First-principles data

SnNi₄SiO₈ (F-43m), at p = 4 GPa
functional: GGA-PBEsol
highest spin magnetic moment among all atomic sites: 1.554 Bohr magnetons

tantalum niobium carbide (TaNb₅C₃) (Cm)
functional: HISS
mean atomic volume: 13.7 Å³ per atom

niobium nickel silicide (NbNi₃Si₄) (R3)
functional: r²SCAN
mean atomic volume: 12.6 Å³ per atom

ScPt₂Ag intermetallic (I4/mmm), in the unit cell of ScPt₂Zn
functional: r²SCAN+SOC
electronic density of states near the Fermi level (within about 0.2 eV): 0.277 states/eV per atom
⟨v_F⟩: 6.548 10⁵ m/s

Sc3Sn (P63/mmc)
functional: HSE
enthalpy of formation: -0.47 eV atom⁻¹

GeSi₅ (Imm2)
functional: HSE
calculated band-gap energy: 1.13 eV

HgCd₄SeTe₄ (R3m)
functional: Stillinger-Weber (force field)
mean atomic volume: 32.6 Å³ per atom

gold tin arsenide (AuSnAs) (R3m)
functional: r²SCAN0
calculated band-gap energy: 2.05 eV

Zr8Pt2AgAu (I4/mmm), -0.8% biaxial strain in the (100) plane
functional: MACE-MPA-0 (machine-learned potential)
lowest zone-center optical phonon frequency (negative if imaginary): 47.69 cm^-1

ordered Mg₀.₅Zn₀.₅O (P3m1), -1% biaxial strain parallel to (0001)
functional: PBEsol on HSE06 bands + spin-orbit coupling
mean mobility of electrons over crystal directions at 300 K: 188.2 cm²/Vs
average in-plane electron mobility at 300 K (strain plane): 210.1 cm²/Vs
mobility of electrons along the normal to the strained plane at T = 300 K: 144.6 cm²/Vs

strontium gold arsenide (SrAuAs) (P6₃/mmc)
functional: DFT-LDA
mean atomic volume: 23.4 Å³ per atom

Ti₂W₂GeSi₇ (P4mm)
functional: HSE
enthalpy of formation: -0.33 eV atom⁻¹